Computed values

With PET-OMAD-S (machine-learned potential), we obtain for Ti$_{2}$TaAl$_{5}$ (Pmm2) a lowest optical phonon frequency at Γ (imaginary shown as negative) of 140.3 cm^-1.